r2SCAN run on Ta5W2C5 (P4/nmm), (001) surface, slab: large finished: r²SCAN adsorption energy of H = -0.03 eV, r²SCAN adsorption energy of S = -0.52 eV, r2SCAN-calculated ΔΔE_ads(H − S) = 0.49 eV